Relaxed structures from a DFT study of interstitial Ni at the Ga core of the Frank partial of vacancy type in GaAs (F-43m)

They can include metastable forms and reference structures, such as a clean host or a free molecule. Learned potentials proposed many of the starting structures, and made any amorphous part.

The defect in the dipole's cell (As308Ga308Ni, charge +2), relaxed in r2SCAN:
617
Lattice="21.3215 -21.2769 -1.8854 20.0624 21.2769 1.9412 0 0 16.0337" pbc="T T T"
Ga 26.27 -11.078 0.035
As 26.255 -8.622 0.039
Ga 28.501 -7.693 0.031
As 33.046 -7.417 0.027
Ga 7.863 -6.641 0.046
Ga 35.268 -6.234 0.046
As 28.445 -5.284 0.028
Ga 23.982 -4.556 0.049
As 7.914 -4.172 0.035
Ga 30.513 -4.038 0.044
Ga 10.278 -3.618 -0.029
Ga 3.355 -2.96 0.034
As 24.102 -2.123 0.04
As 3.5 -0.476 0.046
As 19.111 -18.338 0.096
Ga 21.498 -17.583 0.098
As 21.578 -15.122 0.076
Ga 23.934 -14.354 0.064
Ga 16.948 -14.094 0.081
As 23.953 -11.893 0.054
As 16.995 -11.631 0.074
Ga 19.34 -10.95 0.069
Ga 12.427 -10.398 0.08
As 19.367 -8.5 0.066
As 12.442 -7.945 0.092
Ga 21.685 -7.763 0.057
Ga 14.809 -7.386 0.062
As 21.689 -5.317 0.058
As 14.844 -4.955 0.064
Ga 17.187 -4.323 0.07
As 35.278 -3.707 0.051
Ga 37.652 -2.836 0.059
As 17.251 -1.904 0.093
Ga 19.564 -1.167 0.072
Ga 26.363 -1.245 0.065
Ga 12.706 -0.593 0.099
As 37.727 -0.344 0.054
Ga 29.549 -1.652 0.156
Ga 14.956 2.126 0.22
As 12.603 1.739 0.877
Ga 9.467 7.549 1.788
As 7.356 6.17 1.942
As 14.085 7.668 1.925
As 9.525 10.015 1.879
Ga 11.663 11.339 1.908
Ga 27.456 -14.311 2.039
As 27.464 -11.808 2.045
Ga 29.677 -10.659 2.022
As 29.75 -8.188 2.043
Ga 25.131 -7.79 2.048
Ga 31.854 -6.786 2.04
As 25.129 -5.335 2.044
Ga 27.385 -4.428 2.037
As 31.868 -4.219 2.038
As 4.504 -3.839 2.036
Ga 6.894 -3.171 2.037
Ga 34.073 -2.874 2.043
As 27.781 -1.998 2
Ga 22.997 -1.246 2.046
As 7.175 -0.658 2.027
As 34.094 -0.271 2.05
Ga 4.817 0.31 2.025
As 22.995 1.179 2.045
Ga 25.298 1.958 2.022
As 4.97 2.811 2.014
As 32.169 3.499 2.032
Ga 7.377 3.592 2.022
Ga 34.555 4.051 2.033
As 25.305 4.361 2.023
As 18.537 4.53 2.046
Ga 27.649 4.925 2.02
Ga 20.825 5.307 2.028
As 34.653 6.531 2.018
As 27.727 7.357 2.005
As 20.843 7.745 1.995
Ga 30.103 7.869 2.01
Ga 23.158 8.479 1.998
Ga 16.332 8.592 1.965
As 30.122 10.324 2.001
As 23.185 10.922 1.984
As 16.3 11.036 1.951
Ga 25.525 11.602 1.989
Ga 18.609 11.87 1.966
As 25.56 14.049 1.98
As 18.632 14.326 1.957
Ga 20.976 15.105 1.969
As 21.043 17.564 1.962
As 22.683 -18.41 2.106
Ga 17.949 -17.481 2.099
As 25.115 -15.158 2.071
As 18.063 -15.005 2.085
Ga 20.424 -14.278 2.082
As 20.472 -11.815 2.072
As 13.545 -11.326 2.075
Ga 22.806 -11.056 2.061
Ga 15.896 -10.709 2.078
As 22.825 -8.596 2.058
As 15.917 -8.26 2.078
As 8.956 -7.565 2.058
Ga 18.262 -7.619 2.071
Ga 11.306 -6.959 2.067
As 18.287 -5.182 2.076
As 11.324 -4.476 2.073
Ga 20.597 -4.453 2.065
Ga 13.732 -4.11 2.07
As 20.694 -2.017 2.067
As 13.714 -1.715 2.079
Ga 16.09 -1.067 2.086
Ga 38.966 0.463 2.058
Ga 31.918 1.027 2.064
As 16.259 1.325 2.097
Ga 18.525 2.1 2.066
Ga 13.991 5.271 2.128
As 11.57 4.743 2.541
As 12.748 1.501 3.39
As 10.846 6.88 3.667
Ga 12.884 8.29 3.904
As 12.878 10.732 3.92
As 15.133 14.266 3.94
Ga 26.267 -11.059 4.049
As 12.446 -7.93 4.048
Ga 28.5 -7.608 4.037
As 33.062 -7.445 4.037
As 28.492 -5.203 4.042
As 35.267 -3.717 4.047
Ga 3.354 -2.964 4.032
As 24.134 -2.118 4.04
As 3.506 -0.481 4.004
Ga 1.171 0.395 4
As 30.551 0.509 4.049
Ga 35.386 0.539 4.05
As 26.422 1.173 4.038
Ga 15.042 2.123 4.032
As 8.556 2.606 4.05
As 35.628 3.063 4.039
Ga 3.753 3.642 4
As 28.745 4.13 4.046
As 21.917 4.454 4.04
Ga 31.13 4.501 4.045
Ga 24.221 5.194 4.044
Ga 17.43 5.355 4.048
As 31.214 6.952 4.022
Ga 33.578 7.494 4.024
As 24.272 7.622 4.004
As 17.433 7.789 3.989
Ga 26.611 8.276 3.988
Ga 19.732 8.59 4
As 26.64 10.709 3.988
As 19.743 11.038 3.978
Ga 29.013 11.254 4.002
Ga 15.123 11.785 3.951
Ga 22.072 11.796 3.986
As 22.116 14.252 3.976
Ga 24.471 14.965 3.986
Ga 17.462 15.136 3.957
As 17.501 17.604 3.953
Ga 19.875 18.401 3.961
As 19.976 20.876 3.953
As 19.115 -18.338 4.105
Ga 21.502 -17.584 4.11
As 21.58 -15.121 4.088
Ga 23.936 -14.351 4.078
Ga 16.948 -14.098 4.086
As 23.954 -11.885 4.067
As 16.998 -11.634 4.078
Ga 19.343 -10.948 4.076
Ga 12.435 -10.383 4.063
As 26.271 -8.596 4.051
As 19.373 -8.497 4.073
Ga 21.693 -7.758 4.064
Ga 14.809 -7.363 4.088
Ga 7.855 -6.637 4.062
Ga 35.268 -6.244 4.056
As 21.705 -5.311 4.064
As 14.836 -4.926 4.098
Ga 24.004 -4.555 4.054
Ga 17.185 -4.317 4.081
As 7.899 -4.165 4.067
Ga 30.532 -3.888 4.057
Ga 37.639 -2.838 4.064
As 17.256 -1.899 4.073
Ga 29.567 -1.683 4.081
Ga 19.57 -1.159 4.063
Ga 26.38 -1.194 4.085
Ga 12.712 -0.786 4.138
As 37.722 -0.345 4.059
As 19.568 1.27 4.096
Ga 21.865 2.022 4.052
As 15.167 4.518 4.09
Ga 10.267 -3.642 4.179
Ga 8.25 0.104 4.151
Ga 11.027 3.088 4.255
As 10.356 -1.224 4.819
Ga 28.633 1.846 4.805
Ga 9.557 7.307 5.793
As 9.596 9.863 5.838
As 7.347 6.134 5.905
As 13.985 7.545 5.941
Ga 11.667 11.318 5.921
As 27.483 -11.818 6.039
Ga 29.708 -10.687 5.959
As 29.771 -8.202 6.007
Ga 31.876 -6.784 6.04
Ga 27.391 -4.402 6.048
As 31.893 -4.263 6.048
As 4.467 -3.854 6.045
As 27.759 -1.97 6.049
Ga 4.669 0.331 6.034
Ga 31.956 0.903 6.044
Ga 25.232 1.92 6.042
As 4.955 2.814 6.004
As 32.164 3.432 6.034
Ga 7.378 3.586 6.022
Ga 34.538 4.04 6.038
As 25.35 4.346 6.031
Ga 27.677 5.073 6.028
Ga 20.807 5.296 6.045
As 34.652 6.523 6.03
As 27.712 7.466 6.015
As 20.854 7.737 6.001
Ga 30.106 7.897 6.018
Ga 16.244 8.528 5.982
Ga 23.167 8.482 6.006
As 30.131 10.345 6.011
As 23.185 10.922 5.993
As 16.271 10.993 5.963
Ga 25.53 11.583 6
Ga 18.586 11.848 5.977
As 25.559 14.035 5.994
As 18.617 14.311 5.966
Ga 20.965 15.096 5.975
As 21.04 17.557 5.967
As 22.696 -18.408 6.118
Ga 17.948 -17.479 6.104
As 25.135 -15.156 6.078
As 18.061 -15.002 6.093
Ga 20.421 -14.275 6.089
Ga 27.491 -14.327 6.05
As 20.472 -11.812 6.08
As 13.536 -11.305 6.08
Ga 22.805 -11.05 6.07
Ga 15.896 -10.721 6.082
As 22.829 -8.59 6.067
As 15.92 -8.277 6.079
Ga 25.135 -7.78 6.054
As 8.97 -7.572 6.065
Ga 18.262 -7.622 6.078
Ga 11.355 -7.089 6.08
As 25.14 -5.326 6.057
As 18.288 -5.186 6.08
As 11.409 -4.662 6.087
Ga 20.6 -4.457 6.068
Ga 13.743 -4.006 6.104
Ga 6.835 -3.172 6.068
Ga 34.076 -2.919 6.058
As 20.688 -2.024 6.071
As 13.86 -1.562 6.146
Ga 23.004 -1.254 6.058
Ga 16.208 -1.024 6.091
As 6.926 -0.642 6.087
As 34.139 -0.314 6.053
Ga 38.976 0.46 6.063
As 22.958 1.169 6.053
As 16.058 1.379 6.138
Ga 18.39 2.117 6.083
As 18.507 4.543 6.073
Ga 13.892 5.091 6.075
As 12.111 3.439 6.384
As 10.386 -1.189 7.346
Ga 28.633 1.848 7.274
As 10.708 6.855 7.847
Ga 12.817 8.215 7.939
As 12.859 10.688 7.937
Ga 26.28 -11.06 8.046
Ga 28.525 -7.642 8.02
As 28.505 -5.226 8.039
Ga 30.533 -3.89 8.04
Ga 10.277 -3.618 7.989
Ga 3.353 -2.96 8.05
Ga 29.568 -1.685 8.005
Ga 26.379 -1.19 8.01
Ga 8.335 0.199 7.967
Ga 1.169 0.397 8.038
As 30.549 0.51 8.037
As 26.422 1.177 8.047
As 8.589 2.812 8.05
As 35.628 3.061 8.039
Ga 3.773 3.644 8.008
As 28.745 4.136 8.015
As 21.924 4.452 8.043
Ga 31.131 4.503 8.018
Ga 24.226 5.192 8.019
As 31.214 6.954 8.02
Ga 33.574 7.51 8.026
As 24.269 7.62 8.016
As 17.44 7.79 7.984
Ga 26.608 8.273 8.038
Ga 19.737 8.588 7.995
As 26.637 10.705 8.017
As 19.742 11.035 7.983
Ga 29.007 11.251 8.014
Ga 15.101 11.771 7.959
Ga 22.069 11.792 7.993
As 22.105 14.245 7.984
As 15.127 14.26 7.954
Ga 24.457 14.954 7.991
Ga 17.456 15.134 7.966
As 17.495 17.605 7.959
Ga 19.877 18.404 7.968
As 20.002 20.88 7.96
As 19.113 -18.336 8.11
Ga 21.5 -17.579 8.113
As 21.582 -15.118 8.092
Ga 23.939 -14.347 8.079
Ga 16.95 -14.092 8.096
As 23.962 -11.883 8.069
As 16.998 -11.629 8.09
Ga 19.343 -10.946 8.084
Ga 12.427 -10.398 8.098
As 26.28 -8.599 8.05
As 19.371 -8.496 8.081
As 12.442 -7.945 8.11
Ga 21.691 -7.757 8.07
Ga 14.809 -7.385 8.079
As 33.056 -7.432 8.059
Ga 7.862 -6.641 8.064
Ga 35.267 -6.243 8.075
As 21.702 -5.309 8.072
As 14.845 -4.954 8.08
Ga 24 -4.553 8.058
Ga 17.188 -4.321 8.085
As 7.914 -4.173 8.052
As 35.267 -3.717 8.075
Ga 37.64 -2.839 8.077
As 24.134 -2.116 8.074
As 17.255 -1.903 8.106
Ga 19.569 -1.166 8.084
Ga 12.705 -0.592 8.115
As 3.501 -0.476 8.062
As 37.723 -0.346 8.067
Ga 35.388 0.537 8.055
As 19.574 1.264 8.055
Ga 21.869 2.019 8.059
As 15.107 4.535 8.119
Ga 17.384 5.359 8.082
Ga 14.955 2.129 8.236
Ga 10.731 4.341 8.168
As 12.602 1.74 8.893
Ga 9.467 7.553 9.802
As 14.081 7.674 9.944
As 9.529 10.016 9.892
Ga 11.667 11.341 9.937
Ga 29.677 -10.658 10.03
As 29.75 -8.187 10.041
Ga 27.385 -4.429 10.036
As 7.175 -0.658 10.043
Ga 4.817 0.311 10.041
Ga 31.918 1.026 10.021
As 4.971 2.812 10.03
As 32.17 3.499 10.034
Ga 7.377 3.594 10.037
Ga 34.555 4.051 10.038
As 25.305 4.361 10.044
Ga 27.65 4.925 10.043
Ga 20.824 5.307 10.045
As 7.358 6.171 9.956
As 34.655 6.532 10.031
As 27.727 7.356 10.027
As 20.842 7.745 10.012
Ga 30.102 7.869 10.028
Ga 23.157 8.479 10.017
Ga 16.33 8.595 9.983
As 30.122 10.324 10.02
As 23.184 10.922 10.002
As 16.296 11.039 9.97
Ga 25.524 11.601 10.01
Ga 18.606 11.871 9.984
As 25.559 14.049 9.998
As 18.627 14.327 9.975
Ga 20.972 15.104 9.986
As 21.041 17.563 9.978
As 22.683 -18.409 10.122
Ga 17.951 -17.479 10.113
As 25.115 -15.158 10.086
As 18.063 -15.004 10.1
Ga 20.424 -14.278 10.097
Ga 27.456 -14.311 10.053
As 20.471 -11.815 10.087
As 27.464 -11.808 10.057
As 13.542 -11.333 10.091
Ga 22.806 -11.056 10.074
Ga 15.894 -10.713 10.093
As 22.825 -8.596 10.071
As 15.915 -8.263 10.094
Ga 25.131 -7.791 10.053
As 8.956 -7.567 10.075
Ga 18.26 -7.621 10.086
Ga 11.305 -6.961 10.084
Ga 31.855 -6.786 10.061
As 25.129 -5.335 10.061
As 18.286 -5.183 10.089
As 11.323 -4.477 10.09
Ga 20.596 -4.454 10.077
As 31.869 -4.219 10.062
Ga 13.731 -4.111 10.086
As 4.503 -3.839 10.052
Ga 6.894 -3.171 10.054
Ga 34.073 -2.873 10.075
As 20.694 -2.018 10.079
As 27.78 -1.999 10.083
As 13.713 -1.715 10.094
Ga 22.996 -1.246 10.071
Ga 16.09 -1.067 10.099
As 34.095 -0.271 10.055
Ga 38.967 0.464 10.068
As 22.995 1.178 10.066
As 16.258 1.325 10.111
Ga 25.298 1.958 10.065
Ga 18.525 2.101 10.081
As 18.536 4.53 10.062
Ga 13.99 5.275 10.146
As 11.569 4.744 10.559
As 12.747 1.501 11.406
As 10.845 6.881 11.682
Ga 29.549 -1.654 11.932
Ga 12.885 8.289 11.93
As 12.878 10.732 11.947
Ga 28.476 -7.66 12.025
Ga 3.355 -2.963 12.048
Ga 26.365 -1.251 12.026
As 3.505 -0.48 12.02
Ga 1.17 0.395 12.015
As 30.593 0.496 12.031
Ga 35.396 0.552 12.044
Ga 15.042 2.121 12.047
As 35.628 3.07 12.049
Ga 3.752 3.642 12.016
As 31.21 6.937 12.037
Ga 33.574 7.486 12.039
As 24.271 7.619 12.022
As 17.433 7.788 12.006
Ga 26.612 8.27 12.011
Ga 19.731 8.59 12.017
As 26.641 10.704 12.008
As 19.742 11.038 11.994
Ga 29.013 11.251 12.02
Ga 15.123 11.785 11.975
Ga 22.071 11.796 12.003
As 15.133 14.266 11.969
As 22.115 14.253 11.992
Ga 24.471 14.966 12.003
Ga 17.462 15.136 11.979
As 17.5 17.604 11.967
Ga 19.875 18.402 11.977
As 19.976 20.877 11.968
As 19.112 -18.337 12.122
Ga 21.5 -17.586 12.127
As 21.576 -15.125 12.104
Ga 23.931 -14.359 12.093
Ga 16.942 -14.105 12.102
As 23.945 -11.895 12.082
As 16.993 -11.641 12.094
Ga 26.257 -11.078 12.061
Ga 19.338 -10.954 12.091
Ga 12.432 -10.389 12.08
As 26.245 -8.62 12.062
As 19.367 -8.504 12.088
As 12.444 -7.936 12.064
Ga 21.687 -7.766 12.077
Ga 14.807 -7.367 12.104
As 33.052 -7.43 12.068
Ga 7.855 -6.637 12.079
Ga 35.27 -6.236 12.085
As 21.691 -5.319 12.078
As 28.431 -5.262 12.053
As 14.835 -4.93 12.113
Ga 23.985 -4.558 12.063
Ga 17.183 -4.32 12.095
As 7.899 -4.165 12.083
Ga 30.512 -4.038 12.052
As 35.277 -3.708 12.071
Ga 37.651 -2.834 12.082
As 24.103 -2.125 12.074
As 17.25 -1.901 12.086
Ga 19.563 -1.161 12.075
As 37.726 -0.342 12.072
As 26.411 1.129 12.066
As 19.564 1.268 12.111
Ga 21.861 2.022 12.07
As 8.556 2.606 12.066
As 28.745 4.091 12.059
As 15.167 4.517 12.106
As 21.915 4.454 12.057
Ga 31.127 4.481 12.057
Ga 24.221 5.191 12.065
Ga 17.429 5.354 12.065
Ga 10.267 -3.642 12.196
Ga 12.712 -0.785 12.154
Ga 8.25 0.104 12.167
Ga 11.027 3.088 12.273
As 10.357 -1.224 12.835
Ga 28.63 1.796 12.817
Ga 9.556 7.303 13.807
As 7.344 6.132 13.92
As 9.593 9.861 13.851
Ga 11.663 11.315 13.949
Ga 29.697 -10.724 13.976
As 29.712 -8.238 14.024
As 4.953 2.813 14.02
Ga 7.377 3.585 14.038
As 25.347 4.33 14.048
Ga 27.679 5.039 14.044
As 34.645 6.512 14.046
As 27.714 7.439 14.032
As 13.987 7.538 13.96
As 20.854 7.737 14.017
Ga 30.106 7.884 14.035
Ga 16.245 8.524 14
Ga 23.166 8.482 14.023
As 30.128 10.335 14.027
As 23.185 10.922 14.009
As 16.275 10.99 13.982
Ga 25.53 11.583 14.016
Ga 18.588 11.847 13.995
As 25.559 14.035 14.01
As 18.621 14.31 13.984
Ga 20.968 15.096 13.992
As 21.042 17.558 13.982
As 22.693 -18.41 14.135
Ga 17.947 -17.48 14.123
As 25.13 -15.162 14.095
As 18.057 -15.005 14.11
Ga 20.417 -14.282 14.106
Ga 27.486 -14.338 14.067
As 20.463 -11.821 14.097
As 27.469 -11.832 14.056
As 13.532 -11.313 14.097
Ga 22.795 -11.066 14.087
Ga 15.892 -10.727 14.099
As 22.809 -8.61 14.084
As 15.917 -8.283 14.096
Ga 25.112 -7.813 14.071
As 8.97 -7.574 14.081
Ga 18.258 -7.627 14.094
Ga 11.354 -7.091 14.097
Ga 31.8 -6.864 14.057
As 25.085 -5.368 14.073
As 18.282 -5.191 14.096
As 11.409 -4.664 14.103
Ga 20.592 -4.461 14.085
Ga 27.331 -4.476 14.065
As 31.89 -4.16 14.066
Ga 13.743 -4.008 14.12
As 4.468 -3.853 14.062
Ga 6.835 -3.171 14.084
Ga 34.133 -2.839 14.075
Ni 29.874 -2.704 14.063
As 20.665 -2.027 14.087
As 27.619 -2.049 14.064
Ga 22.973 -1.258 14.074
Ga 16.208 -1.026 14.107
As 6.926 -0.642 14.104
As 34.172 -0.282 14.069
Ga 4.669 0.331 14.05
Ga 38.975 0.463 14.079
Ga 31.963 0.864 14.061
As 22.95 1.165 14.07
Ga 25.229 1.902 14.059
Ga 18.388 2.115 14.1
As 32.154 3.406 14.05
Ga 34.53 4.028 14.055
As 18.506 4.541 14.089
Ga 13.893 5.085 14.093
Ga 20.806 5.296 14.061
As 13.86 -1.564 14.162
As 16.057 1.377 14.154
As 12.111 3.436 14.402
Ga 28.63 1.799 15.296
As 10.386 -1.189 15.362
As 10.705 6.855 15.864
Ga 8.335 0.198 15.984
Ga 3.771 3.64 16.025
As 28.744 4.098 16.036
Ga 31.128 4.483 16.039
Ga 24.226 5.19 16.031
As 31.21 6.938 16.038
Ga 33.57 7.5 16.044
As 24.27 7.618 16.031
As 17.442 7.787 16.001
Ga 12.818 8.208 15.956
Ga 26.61 8.267 16.049
Ga 19.738 8.586 16.011
As 12.863 10.681 15.954
As 26.637 10.7 16.03
As 19.744 11.034 16
Ga 29.007 11.248 16.029
Ga 15.105 11.768 15.976
Ga 22.071 11.792 16.01
As 22.107 14.246 16
As 15.134 14.258 15.971
Ga 24.458 14.955 16.007
Ga 17.464 15.136 15.983
As 17.504 17.607 15.976
Ga 19.884 18.405 15.985
As 20.001 20.881 15.976
Ga 1.168 0.396 16.056
As 30.591 0.499 16.089
Ga 35.396 0.549 16.094
As 26.412 1.134 16.052
As 19.57 1.262 16.073
Ga 21.865 2.02 16.074
As 8.587 2.812 16.066
As 35.626 3.066 16.063
As 15.109 4.531 16.136
As 21.923 4.452 16.059
Ga 17.385 5.356 16.099
Ga 10.73 4.339 16.184
